First-principles data

LDA predicts that the (1 1 0) surface of Ti3Cu2 (space group No. 139) (8.7 Å film) has an E_vac − E_F of 4.3 eV.
HSEsol gives the (1 0 0) surface of Ti2Nb3Ru5 (space group No. 12) (19.4 Å film) (remark: doubtful: it includes the strain energy of another functional's geometry) a specific surface energy of 2.7 J m⁻².